Formula; Case; Functional; Remark; Result
amorphous SiC:H dielectric whose H atomic fraction is 42% (represented by Si40C44H60); reaction Si-Si + HCl → Si-Cl + H-Si of one molecule with one Si-Si bond, at one 2.28 Å bond picked for a low transition state, with the attacked Si bonded to 2 C and 2 Si, and the leaving Si to 3 C and 1 Si at angles of 103°, 112° and 117° to the bond; rev-vdW-DF2 on r2SCAN+rVV10 geometries; "barely checked against measurements; the glass is a bond-switching model; other bonds change too; probably about 0.2 eV too low, to judge by coupled cluster on molecules"; "transition-state energy relative to the gas-phase molecule and pristine glass 1.15 eV; ΔE‡ relative to the molecule's lowest minimum beside the bond 0.85 eV"
clean (111) surface of copper; "reaction HfCl4 → HfCl3* + Cl* at a full inhibitor layer of 3-hexyne (bound by hexyne → C6H9* + ½ H2; 2.7 per nm²), 1.48 nm² cell"; rev-vdW-DF2//r2SCAN+rVV10; "not checked against measurements; the inhibitors move aside, over an unknown barrier"; "energy of the transition state with respect to the separated reactants -0.24 eV; transition-state energy relative to the adsorbed state 0.41 eV; change in transition-state energy due to the inhibitor (inhibited − uninhibited, most favorable site on each) 0.40 eV; reaction energy to the adsorbed products, relative to the separated reactants -0.35 eV"